Calculated properties

With a calculation of the electrons' pair interaction (RPA screening on LDA's bands), we obtain for Sc2Zr2MoTc7 (space group R3m) a screened Coulomb parameter N(EF)⟨W⟩_FS of 0.33.
Calculations on Tl₂PdLi (space group Fm3̄m, #225) with a calculation of the electrons' pair interaction (RPA screening on LDA's bands) yield a screened Coulomb parameter N(EF)⟨W⟩_FS of 0.18.